DFT results

GGA-PBEsol gives the cobalt iridium aluminum germanide Co₃Ir₃Al₅Ge in Cmm2 a volume of 12.5 Å³/atom.
SevenNet-0 (machine-learned potential) gives the magnesium tantalum oxide Mg₃TaO₄ in Cmmm (on the lattice of Mg3VO4) a shear modulus (Hill average) of 34.58 GPa, a Young's modulus (Hill average) of 97.41 GPa, a Poisson's ratio (Hill average) of 0.409, a longitudinal speed of sound in a polycrystal of 5.795 km/s, a transverse speed of sound in a polycrystal of 2.278 km/s and an elastic Debye temperature of 358.0 K.